First-principles data

## ordered BaMnNiSb<sub>0.5</sub>As<sub>1.5</sub> (C2)
PBEsol results
remark: doubtful: the cell and its end members may not have kept one structure
mixing energy relative to BaMnNiAs<sub>2</sub> and BaMnNiSb<sub>2</sub> in the I-4m2 structure: 12.39 meV atom⁻¹